Simulation summary

PBEsol+D3(BJ) gives Ga replacing Ge (6-fold site) in Al6Ge5 (space group #167) (1 in 30) (remark: doubtful: it includes the strain energy of another functional's geometry) a substitution energy of 0.43 eV.
PET-OMat-S (machine-learned potential) predicts that Co replacing Al in AlHf3N (space group #63) (1 in 6) has a substitution energy of 0.36 eV.